Computed values

the gas-phase reaction Co(EtCp)2 → Co + [CH3][CH2][C]1[CH][CH][CH]([CH]2[CH][CH][CH][C]2[CH2][CH3])[CH]1
functional: transition-state theory on PBE0-D3(BJ) with Lindemann falloff
remark: the same calculation in ωB97M-V missed its lab check on main-group rates; the saddle lies below the separated products; a ground state's spin is unsure; a bond opens before this saddle, over an unknown barrier; the products need a change of spin
log10 of an upper bound on the rate constant in s⁻¹ (300 °C, in 100 Pa of N2): -18.0

gas-phase dissociation InHMeCl⁺ → InMeCl⁺ + H
functional: ωB97M-V//ωB97X-D3(BJ)
remark: not checked against measurements
dissociation energy at 0 K: 0.54 eV